Calculated properties

## amorphous SiO2 film surface with an areal OH density of 4.1/nm², reaction [C2F3O2]* + Ru(tmm)(CO)3 → [C2F3O2]Ru(tmm)(CO)2* + CO (Ru(tmm)(CO)3 = tricarbonyl(trimethylenemethane)ruthenium) at a full inhibitor layer of CF3COOH (bound by CF3COOH + OH* → C2O2F3* + H2O; 3.4 per nm²), lateral cell area 1.45 nm², under 10 Pa of gas
transition-state theory on HSE06-D3(BJ)//r2SCAN+rVV10 results
remark: not checked against measurements; one patch of a glass that a learned potential made; the slab has a lower form; with estimated vibrations
kB T² d ln k_des/dT for the gaseous product at 250 °C: 0.34 eV
250 °C desorption rate constant of the gaseous product, as log10(k/s⁻¹): 11.9